DFT results

We ran r2SCAN on diffusion of the pair of substitutional Fe and a vacancy on Ti sites along the Σ3 (112)[1-10] symmetric tilt grain boundary in rock-salt TiN (remark: not checked against measurements) and found that its ΔE_seg (reference: same defect in bulk TiN, negative = segregation favored) is -1.41 eV.